Task: estimate the PBEsol on HSE06 geometries result for the complex formed by substitutional scandium on the zirconium site and substitutional yttrium on the zirconium site in monoclinic zirconia (charge -1, spin 1/2, about C1 symmetry, nucleus: Zr with 7 O at 2.06 to 2.29 Å, 4.88 Å from the atom with the most spin) (remark: this charge is never the stable one).
Answer: C_Q(⁹¹Zr) -22.6 MHz and integrated spin magnetization in the atom's Voronoi volume 0.000 electrons